Computed values

r²SCAN+rVV10 with HSE06 band edges run on ordered Mg0.5Cd0.5Te (space group R3m, no. 160), Mg vacancy defect (VMg) finished: transition level above valence band (-1/-2) = 1.05 eV, transition level below conduction band (-1/-2) = 1.17 eV
HSE06 hybrid DFT run on SrTiO3 (space group Imma, no. 74), Ti vacancy defect (VTi) (remark: further charges may be stable; By its imaginary polar vibration the perfect crystal would distort at 0 K, and these numbers are for the undistorted form) finished: transition level above valence band (+2/0) = 1.09 eV, transition level below conduction band (+2/0) = 2.30 eV, transition level above valence band (0/-4) = 1.18 eV, transition level below conduction band (0/-4) = 2.20 eV
DD-RSH-CAM run on β-InSe, Sb at the Se position (SbSe) finished: transition level above valence band (0/-1) = 0.52 eV, transition level below conduction band (0/-1) = 1.01 eV
HSE06 hybrid DFT run on zircon (ZrSiO4), N–P complex (NO–PSi) finished: net spin moment (charge +2) = 0 μB, net spin moment (charge +1) = 1 μB, net spin moment (charge 0) = 0 μB, net spin moment (charge -2) = 0 μB